According to r2SCAN, Zn2Pd3Ba3 (#63) has a color coordinate L* of 76, an a* value of -1, a CIELAB yellow-blue coordinate b* of 8 and a chroma C* of 8.
At the r2SCAN level, SnPdSr (#189) shows a color coordinate L* of 77, an a* value of -2, a CIELAB yellow-blue coordinate b* of 9 and a chroma C* of 9.
According to r2SCAN, Ta3W2Ir (P4/mmm) has a color coordinate L* of 82, an a* value of -2, a CIELAB yellow-blue coordinate b* of 6 and a chroma C* of 6.
According to r2SCAN, Ga2In4Sr3 (#12) has a color coordinate L* of 82, an a* value of -1, a CIELAB yellow-blue coordinate b* of 2 and a chroma C* of 2.
According to r2SCAN, La2Au3Ga6 (P-62m) has a color coordinate L* of 78, an a* value of 3, a CIELAB yellow-blue coordinate b* of -1 and a chroma C* of 4.
At the r2SCAN level, RhLaCa2 (#63) shows a color coordinate L* of 78, an a* value of 1, a CIELAB yellow-blue coordinate b* of 5 and a chroma C* of 5.
According to r2SCAN, Pt2Pd6Sb (#71) has a color coordinate L* of 84, an a* value of 0.00, a CIELAB yellow-blue coordinate b* of 3 and a chroma C* of 3.
According to r2SCAN, Ta4AlS8 (#194) has a color coordinate L* of 65, an a* value of -6, a CIELAB yellow-blue coordinate b* of -5 and a chroma C* of 8.
At the r2SCAN level, SnY2Si (#11) shows a color coordinate L* of 72, an a* value of -2, a CIELAB yellow-blue coordinate b* of -2 and a chroma C* of 3.
According to r2SCAN, Ba2Zn3Ga5 (Ibam) has a color coordinate L* of 79, an a* value of 1, a CIELAB yellow-blue coordinate b* of 0.00 and a chroma C* of 1.
At the r2SCAN+rVV10 level, Yb2Cs2AsP (#99) shows a color coordinate L* of 53, an a* value of -3, a CIELAB yellow-blue coordinate b* of -8 and a chroma C* of 8.
At the r2SCAN level, Sn2Pd8Sb (#71) shows a color coordinate L* of 82, an a* value of -1, a CIELAB yellow-blue coordinate b* of 8 and a chroma C* of 8.